DFT results

* the first transition state in the aqueous cleavage of the Zr-N bond of Zr(OH)3-NHZr(OH)3 (a cluster model of the oxidised surface of a nitride of Zr) by H2O2 (keeping its O-O bond), 3 further explicit waters, etchant at 1 mol/L, a path on which the metal first binds the new group; at this point: Zr-O forms: B3LYP-D4/C-PCM Zr(central)–N(leaving) bond length 2.196 Å, magnitude of the imaginary vibrational frequency 78 cm-1, length of the partially formed Zr-O bond 3.192 Å, angle between the incoming and leaving groups at the reaction center 74 deg